Simulation summary

The (100) surface of indium gallium antimonide InGa2Sb3 [I-4m2, no. 119] (6.6 Å thick film) was studied in LDA, where its avg. NN distance rNN equals 2.665 Å, its geometric slab thickness excluding atomic radii equals 5.037 Å and its shortest interatomic distance d_min equals 2.627 Å.
The neutral point defect V_Au (site 2 of 2) in gold tin sulfide Au2SnS3 [Cc, no. 9] (36-atom simulation cell) was studied in r²SCAN, where its mean outward displacement of first-shell atoms from the defect site equals -0.716 Å and its max. displacement of host atoms equals 1.011 Å.
The point defect Sb_S in ordered SnS0.4Se0.6 [C2/m, no. 12] (sublattice concentration 1/6) was studied in PBE, where its a equals 7.409 Å, its b-axis length equals 4.233 Å, its lattice parameter c equals 17.64 Å, its ⟨d⟩ from the doped site to its 6 NNs equals 3.055 Å and its atomic volume change ΔΩ/Ω0 equals 2.538 %.
Within revPBE+D3(BJ), In2SeS [P-3m1] is found to have a bulk elastic modulus of 33 GPa.
Within MACE-MPA-0 (machine-learned potential), HfSnSi2O8 [P1, no. 1] is found to have a V/N of 19.3 Å^3/atom.
Within LDA, a (110)-oriented Si surface [C2/m, no. 12] (6.5 Å thick hydrogen-passivated film) (remark: doubtful: it includes the strain energy of another functional's geometry) is found to have an E_surf with the bulk solid and H2 molecules as reference states of -0.107 J/m^2.
Cu substituting for Zn (site 2 of 2) in CdZn3O4 [Amm2] (8.33% Cu) was studied in PBEsol, where its total spin magnetic moment of the cell equals 1.06 μ_B and its largest on-site spin moment equals 0.564 μ_B.
The neutral point defect Ba_i in intermetallic BaHfAl4 [R3m, no. 160] ((111)-oriented, in-plane biaxial strain of +1%, supercell size 24 atoms) was studied in r²SCAN, where its DOS within ~0.4 eV of EF equals 0.505 states/eV per atom.
Within LDA, Ti6CN5 [C2/m, no. 12] (remark: doubtful: it includes the strain energy of another functional's geometry) is found to have a formation energy of -2.04 eV per atom.
Within r²SCAN+D3(BJ), a free-standing 2D crystal of MoSeTe [P-3m1, no. 164] (number of layers: 4) is found to have an EA of 4.47 eV.
a (100)-oriented ordered SrZr0.5Ti0.5O3 surface [I4/m, no. 87] (11.2 Å thick film) was studied in PBE+U, where its EA equals 2.67 eV.
Within rigid-ion Morse (force field), a (100)-oriented ordered Ba0.5Sr0.5ZrO3 surface [I-42m, no. 121] (8.8 Å thick film) is found to have a surface energy per unit area of 1.95 J/m^2.